Relaxed structures from a DFT study of interstitial B inside the layer in free-standing monolayer 1T-HfS2

They can include metastable forms and reference structures, such as a clean host or a free molecule. Learned potentials proposed many of the starting structures, and made any amorphous part.

A slab (BHf36S72, charge -1), relaxed in HSE06:
109
Lattice="21.8967 0 0 -10.9484 18.9631 0 0 0 19" pbc="T T F"
S 5.446 1.046 7.946
S 12.802 1.046 7.945
S 1.747 1.058 7.935
S 16.5 1.059 7.934
S 20.072 1.4 7.901
S 7.451 16.713 7.912
S 10.799 16.711 7.915
S 9.124 1.045 7.957
S 3.628 4.242 7.998
S 7.293 4.226 7.991
S 10.954 4.227 7.992
S 14.62 4.243 7.998
S -5.506 13.672 8.046
S -1.825 13.682 8.038
S 1.857 13.672 8.043
S -7.373 16.801 7.992
S -3.664 16.833 7.981
S 0.014 16.833 7.979
S 3.724 16.802 7.989
S -0.013 4.304 8.055
S 18.261 4.304 8.055
S -1.825 7.415 8.094
S 1.822 7.409 8.078
S 5.471 7.388 8.068
S 9.124 7.388 8.073
S 12.776 7.389 8.069
S 16.426 7.41 8.08
S -3.654 10.542 8.084
S 0.005 10.541 8.083
S 3.669 10.535 8.092
S 7.315 10.542 8.149
S 10.934 10.542 8.15
S 14.579 10.535 8.095
S 5.544 13.661 8.104
S 12.705 13.661 8.107
S 9.124 13.704 8.23
B 9.125 17.409 8.24
Hf 7.525 18.927 9.291
Hf 10.724 18.927 9.292
Hf -7.398 18.951 9.347
Hf 3.749 18.951 9.346
Hf 1.778 3.142 9.403
Hf 5.443 3.137 9.389
Hf 9.124 3.138 9.397
Hf 12.804 3.138 9.388
Hf 16.47 3.142 9.402
Hf -5.522 15.82 9.422
Hf -1.825 15.813 9.434
Hf 1.873 15.82 9.419
Hf -3.678 18.955 9.38
Hf 0.029 18.955 9.379
Hf -3.648 6.339 9.524
Hf -0.001 6.339 9.524
Hf 3.637 6.312 9.484
Hf 7.291 6.297 9.474
Hf 10.957 6.297 9.475
Hf 14.611 6.311 9.485
Hf -5.477 9.493 9.53
Hf -1.825 9.506 9.531
Hf 1.828 9.493 9.528
Hf 5.477 9.474 9.537
Hf 12.771 9.474 9.539
Hf 3.677 12.649 9.512
Hf 14.571 12.65 9.515
Hf -3.661 12.664 9.491
Hf 0.013 12.664 9.49
Hf 5.562 15.789 9.511
Hf 12.684 15.79 9.514
Hf -1.824 3.199 9.561
Hf 9.124 9.453 9.561
Hf 7.321 12.631 9.634
Hf 10.928 12.631 9.636
Hf 9.125 15.764 9.815
S 0 2.068 10.846
S 3.624 2.077 10.81
S 7.285 2.089 10.818
S 10.962 2.089 10.818
S 14.623 2.077 10.81
S 18.247 2.068 10.846
S -5.522 17.937 10.809
S -1.824 17.936 10.821
S 1.873 17.936 10.807
S -9.234 17.954 10.769
S 5.584 17.953 10.767
S 1.832 5.236 10.907
S 5.468 5.217 10.88
S 9.124 5.216 10.88
S 12.779 5.216 10.881
S 16.416 5.235 10.907
S 3.644 8.405 10.949
S -5.477 11.621 10.943
S -1.824 11.635 10.934
S 1.829 11.621 10.94
S -7.33 14.785 10.902
S -3.667 14.796 10.874
S 0.02 14.796 10.872
S 3.682 14.785 10.899
S -1.824 5.344 10.975
S 7.289 8.373 10.96
S 10.958 8.373 10.961
S 14.604 8.404 10.951
S -3.656 8.465 10.964
S 0.008 8.465 10.964
S 5.438 11.559 10.994
S 12.809 11.559 10.997
S 9.123 11.532 11.052
S 7.202 14.694 11.096
S 11.045 14.694 11.099
S 9.124 18.024 11.095

A slab (BHf36S72, charge -1), relaxed in HSE06:
109
Lattice="21.8967 0 0 -10.9484 18.9631 0 0 0 19" pbc="T T F"
S 20.072 1.341 7.823
S 1.827 1.088 7.893
S 16.422 1.087 7.892
S 5.454 1.044 7.989
S 9.124 1.043 7.992
S 12.794 1.043 7.987
S 3.658 4.241 7.99
S 7.298 4.217 8.018
S 10.949 4.217 8.017
S 14.59 4.241 7.988
S 0.023 4.308 7.973
S 18.226 4.308 7.972
S -1.824 7.431 8.017
S 1.844 7.419 8.035
S 16.404 7.42 8.034
S -3.663 10.562 8.049
S 0.014 10.561 8.049
S -5.516 13.69 8.049
S -1.825 13.699 8.038
S 1.868 13.69 8.048
S -3.671 16.841 8.007
S 0.021 16.841 8.006
S 5.486 7.382 8.063
S 9.124 7.368 8.095
S 12.762 7.383 8.062
S 3.683 10.545 8.086
S 14.565 10.546 8.086
S 7.507 16.747 8.128
S 10.742 16.747 8.128
S -7.399 16.809 8.052
S 3.75 16.809 8.05
S 7.32 10.508 8.164
S 10.928 10.508 8.164
S 9.124 13.589 8.209
S 5.556 13.687 8.176
S 12.693 13.687 8.177
B 9.124 17.409 8.907
Hf 18.334 0.129 9.242
Hf 21.811 0.129 9.241
Hf 5.462 3.14 9.42
Hf 9.124 3.134 9.435
Hf 12.786 3.14 9.418
Hf 1.818 3.19 9.389
Hf 16.43 3.19 9.387
Hf -1.824 3.26 9.395
Hf -3.654 6.369 9.445
Hf 0.005 6.368 9.445
Hf -3.672 18.95 9.419
Hf 0.024 18.95 9.418
Hf -7.362 18.958 9.412
Hf 3.713 18.958 9.411
Hf 3.651 6.326 9.467
Hf 7.296 6.291 9.501
Hf 10.953 6.29 9.5
Hf 14.597 6.326 9.465
Hf -5.476 9.507 9.497
Hf -1.824 9.524 9.474
Hf 1.828 9.506 9.498
Hf 5.467 9.46 9.548
Hf 12.781 9.461 9.548
Hf 3.673 12.646 9.521
Hf 14.575 12.646 9.523
Hf -3.663 12.674 9.484
Hf 0.014 12.674 9.483
Hf -5.508 15.817 9.458
Hf -1.824 15.813 9.452
Hf 1.86 15.817 9.456
Hf 9.124 9.421 9.6
Hf 5.505 15.797 9.613
Hf 12.743 15.797 9.615
Hf 7.292 12.53 9.678
Hf 10.957 12.53 9.678
Hf 9.124 15.369 9.904
S -0.028 2.124 10.796
S 3.61 2.11 10.836
S 14.639 2.11 10.834
S 18.275 2.125 10.795
S 9.124 17.851 10.793
S -9.231 18.003 10.819
S 5.582 18.003 10.818
S 7.285 2.091 10.86
S 10.964 2.091 10.859
S 5.453 5.226 10.896
S 9.124 5.215 10.916
S 12.796 5.226 10.894
S -1.825 5.326 10.874
S 1.81 5.258 10.875
S 16.438 5.258 10.873
S 3.62 8.399 10.94
S 14.628 8.398 10.939
S -3.645 8.454 10.91
S -0.004 8.454 10.91
S -5.465 11.603 10.934
S -1.824 11.62 10.915
S 1.816 11.604 10.933
S -3.66 14.78 10.895
S 0.012 14.78 10.894
S -5.512 17.933 10.867
S -1.824 17.923 10.859
S 1.864 17.933 10.866
S 7.272 8.358 10.985
S 10.976 8.358 10.985
S 5.41 11.521 11.045
S 12.837 11.521 11.046
S -7.296 14.765 10.966
S 3.647 14.765 10.964
S 9.124 11.466 11.098
S 7.164 14.613 11.176
S 11.083 14.612 11.177

A slab (BHf36S72, charge -2, net moment 1 μB), relaxed in r2SCAN+rVV10:
109
Lattice="21.7999 0 0 -10.8999 18.8793 0 0 0 19" pbc="T T F"
S 1.735 1.046 7.94
S 5.422 1.041 7.946
S 12.746 1.042 7.948
S 16.431 1.047 7.943
S 19.981 1.366 7.894
S 7.407 16.657 7.894
S 10.762 16.651 7.895
S 9.084 1.041 7.957
S 3.614 4.213 7.978
S 7.263 4.202 7.977
S 10.906 4.202 7.978
S 14.553 4.213 7.981
S -0.006 4.269 8.023
S 18.172 4.269 8.024
S 5.45 7.35 8.034
S 9.084 7.35 8.042
S 12.718 7.35 8.035
S -1.816 7.374 8.046
S 1.817 7.369 8.036
S 16.351 7.369 8.037
S -3.639 10.498 8.028
S 0.007 10.498 8.028
S 3.654 10.491 8.041
S 14.513 10.49 8.042
S -5.481 13.623 8.006
S -1.816 13.632 7.999
S 1.85 13.623 8.007
S -7.336 16.743 7.967
S 3.705 16.744 7.969
S -3.648 16.769 7.961
S 0.016 16.769 7.962
S 7.284 10.497 8.095
S 10.884 10.497 8.095
S 5.513 13.611 8.064
S 12.654 13.61 8.064
S 9.084 13.653 8.183
B 9.086 17.347 8.229
Hf 7.476 18.843 9.325
Hf 10.689 18.84 9.321
Hf 1.773 3.128 9.401
Hf 5.421 3.127 9.388
Hf 9.084 3.128 9.4
Hf 12.746 3.127 9.391
Hf 16.395 3.129 9.404
Hf 0.013 12.611 9.449
Hf -1.817 15.745 9.415
Hf -5.5 15.753 9.405
Hf 1.867 15.753 9.406
Hf -7.361 18.87 9.356
Hf -3.66 18.873 9.383
Hf 0.028 18.873 9.383
Hf 3.728 18.87 9.359
Hf -1.815 3.18 9.533
Hf -3.63 6.31 9.486
Hf -0.002 6.311 9.485
Hf 3.622 6.286 9.455
Hf 7.26 6.274 9.454
Hf 10.908 6.275 9.454
Hf 14.546 6.286 9.457
Hf 5.453 9.436 9.496
Hf 9.084 9.418 9.522
Hf 12.715 9.436 9.497
Hf -5.453 9.454 9.482
Hf -1.816 9.466 9.481
Hf 1.821 9.454 9.482
Hf -3.646 12.611 9.45
Hf 3.661 12.598 9.474
Hf 14.506 12.599 9.474
Hf 5.53 15.725 9.488
Hf 12.637 15.726 9.488
Hf 7.286 12.578 9.586
Hf 10.883 12.577 9.585
Hf 9.085 15.678 9.792
S 3.61 2.075 10.823
S 7.254 2.084 10.83
S 10.913 2.084 10.831
S 14.558 2.075 10.826
S -9.181 17.868 10.782
S -5.495 17.852 10.813
S -1.816 17.851 10.824
S 1.862 17.852 10.814
S 5.549 17.867 10.784
S -0.004 2.07 10.856
S 18.172 2.07 10.857
S 1.82 5.226 10.888
S 5.442 5.208 10.869
S 9.084 5.207 10.872
S 12.726 5.209 10.87
S 16.348 5.227 10.89
S -1.816 5.321 10.943
S 7.257 8.349 10.936
S 10.911 8.349 10.936
S -3.638 8.432 10.926
S 0.006 8.431 10.925
S 3.626 8.376 10.919
S 14.541 8.377 10.92
S -5.451 11.57 10.902
S -1.816 11.582 10.893
S 1.818 11.57 10.902
S -7.295 14.712 10.889
S -3.651 14.722 10.857
S 0.019 14.722 10.857
S 3.664 14.712 10.889
S 5.417 11.514 10.957
S 9.084 11.49 11.009
S 12.751 11.514 10.957
S 7.176 14.625 11.073
S 10.991 14.625 11.074
S 9.084 17.916 11.106

A slab (BHf36S72, charge +2, net moment 1 μB), relaxed in HSE06:
109
Lattice="21.8967 0 0 -10.9484 18.9631 0 0 0 19" pbc="T T F"
S 10.967 16.642 7.85
S 2.019 1.144 7.85
S -7.236 16.82 7.995
S 5.566 1.1 8.065
S 3.67 4.254 8.117
S -5.451 13.645 8.089
S 12.779 13.593 8.065
S -1.8 13.682 8.139
S 9.1 13.658 8.116
S -3.594 16.862 8.089
S 9.158 1.083 8.159
S 12.771 1.081 8.211
S -0.105 4.192 8.211
S 7.305 4.238 8.185
S 10.942 4.233 8.219
S 14.569 4.231 8.243
S -1.851 7.361 8.201
S 1.822 7.37 8.191
S 5.468 7.378 8.208
S 9.114 7.381 8.218
S 12.754 7.371 8.219
S 16.398 7.364 8.211
S -3.649 10.506 8.166
S 0.004 10.524 8.178
S 3.655 10.532 8.199
S 7.293 10.539 8.208
S 10.931 10.518 8.185
S 14.589 10.491 8.159
S 1.837 13.698 8.178
S 5.477 13.701 8.191
S 0.025 16.871 8.166
S 3.648 16.886 8.201
S 7.266 16.958 8.211
S 16.397 1.083 8.257
S 18.209 4.222 8.257
S 20.093 1.042 8.39
Hf -10.547 18.73 8.975
Hf 1.882 3.208 9.434
Hf -9.027 15.68 9.408
Hf 9.112 15.729 9.433
Hf -7.145 18.94 9.409
Hf -7.267 12.598 9.543
Hf -5.416 15.769 9.456
Hf -3.595 18.958 9.543
Hf 10.938 0.002 9.619
Hf 5.506 3.167 9.593
Hf 9.124 3.175 9.634
Hf 3.656 6.346 9.64
Hf 7.296 6.33 9.649
Hf 0.001 6.353 9.6
Hf -1.823 9.492 9.612
Hf 1.821 9.493 9.621
Hf 5.471 9.483 9.643
Hf 9.115 9.48 9.649
Hf 12.76 9.474 9.634
Hf 16.416 9.49 9.619
Hf -3.627 12.63 9.56
Hf 0.004 12.64 9.598
Hf 3.637 12.64 9.62
Hf 7.281 12.624 9.64
Hf 10.959 12.611 9.593
Hf -1.803 15.789 9.56
Hf 1.817 15.796 9.612
Hf 5.448 15.786 9.599
Hf 14.521 0.012 9.658
Hf 12.737 3.182 9.677
Hf 16.343 3.206 9.707
Hf 10.928 6.333 9.664
Hf 14.561 6.342 9.678
Hf 18.198 6.383 9.658
Hf 18.054 0.015 9.753
Hf 19.963 3.322 9.755
B 20.6 0.751 10.195
S -9.115 17.905 10.739
S 3.59 2.048 10.893
S -7.284 14.766 10.915
S 10.97 14.831 10.893
S -5.481 17.888 10.915
S -0.077 1.902 10.966
S 7.272 2.078 11.02
S 1.81 5.175 10.992
S -5.47 11.613 11.015
S -1.829 11.598 11.029
S 12.785 11.627 11.02
S -0.01 14.748 11.029
S -3.662 14.757 10.966
S 7.372 14.809 10.992
S -1.843 17.895 11.015
S 9.265 18.08 10.964
S 10.915 2.097 11.076
S 14.551 2.107 11.113
S 5.452 5.237 11.051
S -1.827 5.337 11.131
S 9.102 5.264 11.084
S 12.748 5.282 11.107
S 16.4 5.309 11.113
S -0.002 8.421 11.051
S 3.636 8.421 11.068
S 7.288 8.434 11.08
S 10.941 8.449 11.084
S -3.654 8.459 11.073
S 14.59 8.462 11.076
S 1.819 11.592 11.051
S 5.473 11.604 11.068
S 9.139 11.623 11.051
S 3.655 14.755 11.051
S 1.796 17.898 11.072
S 5.414 17.878 11.13
S 18.165 2.155 11.15

A slab (BHf36S72, charge +1), relaxed in HSE06:
109
Lattice="21.8967 0 0 -10.9484 18.9631 0 0 0 19" pbc="T T F"
S 7.074 16.727 7.801
S 16.388 1.056 7.89
S 5.417 13.636 7.942
S 9.109 13.665 7.888
S 3.568 16.837 7.942
S 12.745 1.053 7.971
S 10.941 4.215 8.012
S 14.618 4.203 7.981
S -1.801 7.339 8.031
S 9.12 7.368 8.011
S 12.776 7.377 7.987
S 16.44 7.361 7.99
S -3.655 10.532 7.999
S -0.011 10.511 8.003
S 3.629 10.496 7.998
S 7.284 10.512 7.97
S 10.948 10.558 7.98
S 14.594 10.557 7.99
S -5.494 13.735 8.031
S -1.851 13.699 8.004
S 1.784 13.673 7.975
S -0.045 16.859 7.999
S 20.275 0.919 8.138
S 9.109 1.067 8.053
S 7.294 4.211 8.094
S 18.35 4.152 8.059
S 1.837 7.338 8.064
S 5.478 7.356 8.052
S 12.771 13.816 8.059
S -3.676 16.886 8.065
S 10.934 17.1 8.138
S 5.483 1.082 8.157
S 0.033 4.144 8.179
S 3.678 4.208 8.156
S -7.343 16.92 8.18
S 1.873 1.082 8.299
B 9.57 18.168 8.892
Hf 8.973 15.791 9.203
Hf 7.213 18.839 9.205
Hf 16.436 3.123 9.415
Hf 12.788 3.158 9.411
Hf 10.964 6.331 9.435
Hf 14.599 6.31 9.415
Hf 18.235 6.316 9.434
Hf -1.836 9.475 9.437
Hf 5.476 9.491 9.443
Hf 9.129 9.496 9.41
Hf 12.764 9.489 9.414
Hf 16.415 9.478 9.423
Hf -3.661 12.637 9.437
Hf -0.024 12.629 9.423
Hf 3.614 12.619 9.4
Hf 7.265 12.628 9.369
Hf 14.587 12.634 9.434
Hf 10.922 12.673 9.414
Hf 1.786 15.784 9.401
Hf 5.383 15.75 9.37
Hf 3.62 18.941 9.37
Hf 0.009 18.961 9.444
Hf 7.357 0.009 9.533
Hf 9.159 3.176 9.494
Hf 0.011 6.335 9.496
Hf 7.33 6.344 9.493
Hf 3.686 6.367 9.532
Hf 1.812 9.484 9.454
Hf -5.458 15.806 9.497
Hf -1.83 15.791 9.455
Hf -1.83 3.189 9.642
Hf 5.54 3.199 9.609
Hf -9.102 15.784 9.642
Hf 3.792 0.031 9.656
Hf 1.923 3.269 9.656
Hf 0.362 0.209 10.012
S 18.213 1.96 10.808
S 14.612 2.069 10.825
S 16.421 5.233 10.843
S 14.591 8.425 10.842
S 5.468 11.609 10.842
S 9.097 11.62 10.824
S 12.742 11.605 10.842
S 3.601 14.721 10.836
S 7.273 14.766 10.761
S 10.802 14.793 10.808
S 1.839 17.894 10.843
S 5.476 17.879 10.762
S 9.163 17.932 10.751
S 10.994 2.103 10.882
S 9.165 5.292 10.908
S 12.792 5.261 10.853
S -3.665 8.414 10.863
S -0.019 8.442 10.9
S 10.951 8.449 10.853
S 3.655 8.476 10.915
S 7.318 8.471 10.881
S -5.494 11.582 10.863
S -1.843 11.578 10.866
S 1.801 11.586 10.865
S -3.648 14.726 10.9
S -0.014 14.731 10.866
S -1.781 17.891 10.916
S 7.371 2.115 10.978
S -1.848 5.289 10.957
S 5.516 5.327 10.977
S 1.845 5.366 11.01
S -7.293 14.719 10.957
S -5.38 17.878 11.01
S 3.728 2.153 11.074
S 0.044 2.3 11.199
S -8.934 17.852 11.199

A slab (BHf36S72, net moment 1 μB), relaxed in HSE06:
109
Lattice="21.8967 0 0 -10.9484 18.9631 0 0 0 19" pbc="T T F"
S 20.072 1.375 7.908
S 7.474 16.738 7.902
S 10.773 16.737 7.904
S 5.445 1.049 7.974
S 12.802 1.049 7.975
S 1.758 1.051 7.963
S 9.124 1.053 7.982
S 16.489 1.052 7.963
S 3.631 4.238 8.017
S 7.294 4.228 8.018
S 10.953 4.228 8.019
S 14.616 4.238 8.018
S -5.504 13.677 8.037
S -1.825 13.689 8.023
S 1.855 13.677 8.037
S -7.383 16.801 8.019
S -3.66 16.848 7.978
S 0.011 16.848 7.978
S 3.733 16.801 8.019
S -0.008 4.292 8.056
S 18.255 4.291 8.056
S -1.825 7.404 8.084
S 1.827 7.402 8.078
S 5.475 7.389 8.086
S 9.124 7.391 8.096
S 12.772 7.389 8.086
S 16.42 7.402 8.078
S -3.657 10.534 8.067
S 0.008 10.534 8.067
S 3.674 10.528 8.09
S 14.573 10.528 8.089
S 5.534 13.691 8.133
S 12.713 13.691 8.133
S 7.315 10.544 8.156
S 10.933 10.543 8.156
B 9.123 17.461 8.224
S 9.124 13.728 8.263
Hf 7.512 18.934 9.318
Hf 10.734 18.934 9.319
Hf 3.561 0.006 9.385
Hf 7.276 0.009 9.408
Hf 10.971 0.009 9.408
Hf 14.685 0.006 9.385
Hf 1.778 3.144 9.422
Hf 5.445 3.145 9.416
Hf 9.124 3.146 9.427
Hf 12.802 3.146 9.416
Hf 16.469 3.144 9.422
Hf -5.472 15.826 9.413
Hf -1.825 15.814 9.431
Hf 1.822 15.826 9.413
Hf -3.648 6.334 9.518
Hf -0.002 6.334 9.518
Hf 3.635 6.306 9.498
Hf 7.291 6.295 9.498
Hf 10.956 6.295 9.498
Hf 14.612 6.306 9.498
Hf -5.469 9.478 9.522
Hf -1.825 9.497 9.512
Hf 1.819 9.479 9.523
Hf 3.653 12.616 9.495
Hf 14.595 12.616 9.495
Hf -3.653 12.652 9.466
Hf 0.004 12.652 9.466
Hf -1.825 3.2 9.554
Hf 9.124 9.447 9.583
Hf 5.472 9.458 9.555
Hf 12.775 9.458 9.555
Hf 7.303 12.604 9.624
Hf 10.945 12.603 9.624
Hf -9.088 15.769 9.592
Hf 5.439 15.769 9.59
Hf 9.125 15.725 9.871
S 3.623 2.081 10.84
S 7.285 2.092 10.848
S 10.962 2.092 10.848
S 14.624 2.081 10.841
S -9.229 17.948 10.797
S -5.51 17.924 10.823
S -1.825 17.924 10.834
S 1.86 17.924 10.823
S 5.58 17.948 10.796
S -0.008 2.07 10.858
S 18.254 2.07 10.858
S 1.826 5.24 10.916
S 5.465 5.223 10.903
S 9.124 5.223 10.907
S 12.782 5.223 10.903
S 16.421 5.24 10.916
S -5.469 11.62 10.931
S -1.825 11.63 10.915
S 1.82 11.62 10.931
S -7.284 14.77 10.931
S -3.661 14.784 10.867
S 0.012 14.784 10.867
S 3.635 14.77 10.93
S -1.825 5.337 10.968
S 3.637 8.411 10.957
S 7.287 8.382 10.979
S 10.96 8.382 10.979
S 14.61 8.411 10.957
S -3.652 8.464 10.955
S 0.003 8.464 10.955
S 5.433 11.57 10.996
S 12.814 11.57 10.996
S 9.124 11.546 11.052
S 7.212 14.719 11.096
S 11.036 14.718 11.097
S 9.123 17.993 11.098

A slab (BHf36S72, charge +2, net moment 1 μB), relaxed in rev-vdW-DF2:
109
Lattice="21.7761 0 0 -10.888 18.8586 0 0 0 19" pbc="T T F"
S 1.795 13.61 7.843
S 7.175 16.716 7.83
S 12.679 1.066 7.903
S 16.281 1.083 7.855
S 14.525 4.184 7.932
S -1.799 7.293 7.91
S 1.831 7.29 7.943
S 12.695 7.33 7.93
S 16.328 7.314 7.903
S 3.63 10.442 7.882
S 7.261 10.448 7.903
S -3.643 10.469 7.873
S -0.005 10.454 7.864
S 10.886 10.488 7.932
S 14.498 10.484 7.903
S -1.837 13.628 7.864
S 5.431 13.583 7.856
S 9.078 13.56 7.854
S -5.472 13.655 7.91
S -3.659 16.8 7.942
S -0.03 16.782 7.882
S 3.59 16.772 7.856
S 20.118 0.896 8.047
S 9.055 1.071 7.958
S 18.221 4.124 7.99
S 7.249 4.186 8.015
S 10.879 4.195 7.954
S 5.454 7.308 7.959
S 9.072 7.325 7.954
S 12.682 13.719 7.99
S 10.835 16.978 8.047
S 5.436 1.075 8.06
S 0.019 4.103 8.086
S 3.648 4.171 8.06
S -7.325 16.825 8.086
S 1.822 1.052 8.238
B 9.572 18.1 8.817
Hf 18.131 6.304 9.344
Hf -5.445 9.43 9.337
Hf -1.822 9.432 9.318
Hf 1.803 9.44 9.335
Hf 7.214 12.517 9.336
Hf -3.631 12.566 9.318
Hf -0.019 12.562 9.295
Hf 3.595 12.555 9.294
Hf 14.524 12.551 9.343
Hf 8.96 15.56 9.258
Hf -1.812 15.701 9.334
Hf 1.782 15.695 9.294
Hf 5.367 15.672 9.286
Hf 3.559 18.849 9.336
Hf 7.067 18.84 9.259
Hf 7.318 0.006 9.443
Hf 10.883 -0.002 9.365
Hf 9.098 3.159 9.439
Hf 12.697 3.151 9.386
Hf 16.307 3.161 9.405
Hf 0.012 6.318 9.388
Hf 3.663 6.335 9.443
Hf 7.284 6.301 9.439
Hf 10.895 6.291 9.404
Hf 14.507 6.29 9.376
Hf 5.439 9.427 9.365
Hf 9.077 9.422 9.386
Hf 12.7 9.42 9.376
Hf 10.89 12.543 9.405
Hf -5.411 15.711 9.388
Hf 5.505 3.179 9.544
Hf 3.79 0.024 9.583
Hf -1.829 3.214 9.574
Hf 1.915 3.269 9.584
Hf -9.019 15.669 9.574
Hf 0.412 0.235 10.026
S 9.098 17.825 10.649
S 18.11 1.996 10.816
S 10.916 2.076 10.845
S 14.516 2.063 10.815
S 12.718 5.237 10.838
S 16.339 5.239 10.821
S -3.629 8.385 10.786
S -0.017 8.407 10.803
S 3.616 8.432 10.838
S 7.255 8.416 10.845
S 10.894 8.397 10.838
S 14.53 8.39 10.808
S -5.442 11.525 10.786
S -1.821 11.522 10.762
S 1.792 11.531 10.764
S 5.413 11.54 10.789
S 9.044 11.541 10.814
S 12.706 11.532 10.821
S -3.616 14.641 10.803
S -0.006 14.646 10.764
S 3.593 14.647 10.754
S 7.212 14.66 10.762
S 10.783 14.687 10.815
S -1.778 17.775 10.837
S 1.811 17.777 10.789
S 5.412 17.775 10.762
S 7.317 2.086 10.921
S -1.836 5.29 10.891
S 1.819 5.348 10.939
S 5.464 5.295 10.921
S 9.098 5.254 10.878
S -7.225 14.625 10.89
S -5.346 17.761 10.939
S 3.694 2.133 11.015
S 0.026 2.314 11.168
S -8.868 17.724 11.17

A slab (BHf36S72, charge +1), relaxed in rev-vdW-DF2:
109
Lattice="21.7761 0 0 -10.888 18.8586 0 0 0 19" pbc="T T F"
S 10.888 16.324 7.734
S 1.927 1.198 7.894
S 19.848 1.198 7.894
S 5.514 1.113 8.14
S 16.262 1.113 8.141
S -7.258 16.746 8.118
S 7.258 16.746 8.119
S 0 4.2 8.213
S 3.654 4.236 8.249
S 18.122 4.236 8.249
S 9.069 13.505 8.206
S 12.707 13.505 8.206
S -3.619 16.764 8.213
S 0 16.769 8.246
S 3.619 16.764 8.213
S 9.086 1.077 8.259
S 12.691 1.077 8.259
S 7.283 4.222 8.299
S 10.888 4.213 8.331
S 14.493 4.223 8.3
S -1.825 7.337 8.297
S 1.824 7.337 8.297
S 5.456 7.335 8.337
S 16.32 7.334 8.337
S 7.267 10.443 8.335
S 10.888 10.424 8.33
S 14.509 10.443 8.335
S -3.64 10.458 8.312
S 0 10.463 8.304
S 3.64 10.458 8.312
S -5.453 13.583 8.253
S -1.817 13.602 8.268
S 1.817 13.602 8.268
S 5.454 13.584 8.254
S 9.081 7.33 8.362
S 12.695 7.33 8.362
Hf 10.888 18.64 8.52
Hf 3.688 0.033 9.436
Hf 18.09 0.034 9.435
Hf 9.115 15.661 9.491
Hf 12.662 15.662 9.492
Hf 1.83 3.146 9.597
Hf 19.942 3.15 9.597
Hf -5.451 15.712 9.632
Hf 5.451 15.712 9.634
Hf 5.459 3.16 9.694
Hf 16.316 3.159 9.695
Hf 0 6.291 9.715
Hf 10.888 12.529 9.712
Hf -3.632 12.572 9.727
Hf 0 12.573 9.732
Hf 3.633 12.572 9.728
Hf 7.263 12.572 9.744
Hf 14.513 12.572 9.744
Hf -1.816 15.712 9.683
Hf 1.817 15.712 9.684
Hf -3.613 18.855 9.665
Hf 0 18.856 9.702
Hf 3.614 18.854 9.665
Hf 9.077 3.144 9.76
Hf 12.698 3.144 9.76
Hf -3.633 6.3 9.762
Hf 3.631 6.297 9.761
Hf 7.261 6.288 9.798
Hf 10.888 6.282 9.822
Hf 14.514 6.288 9.799
Hf -5.448 9.436 9.786
Hf -1.814 9.433 9.759
Hf 1.815 9.432 9.76
Hf 5.447 9.435 9.786
Hf 9.068 9.417 9.814
Hf 12.708 9.417 9.814
B -0.001 0.272 10.721
S -9.339 17.997 10.681
S 9.339 17.998 10.682
S 3.581 2.009 11.019
S 18.196 2.009 11.02
S 10.888 14.763 11.037
S -5.54 17.848 11.021
S 5.541 17.848 11.022
S -1.795 5.154 11.133
S 1.795 5.154 11.133
S -7.33 14.743 11.058
S -3.664 14.706 11.129
S 0 14.689 11.148
S 3.664 14.706 11.13
S 7.331 14.743 11.058
S -1.837 17.812 11.135
S 1.837 17.812 11.135
S 0 2.055 11.234
S 7.225 2.064 11.151
S 10.888 2.069 11.189
S 14.551 2.065 11.152
S 5.423 5.195 11.201
S 9.063 5.212 11.243
S 12.713 5.212 11.244
S 16.353 5.196 11.202
S -3.615 8.368 11.22
S 0 8.351 11.194
S 3.615 8.368 11.22
S -5.444 11.549 11.202
S -1.818 11.539 11.187
S 1.817 11.539 11.188
S 5.444 11.549 11.202
S 9.086 11.561 11.209
S 12.691 11.561 11.209
S 7.248 8.378 11.253
S 10.888 8.38 11.266
S 14.528 8.378 11.253
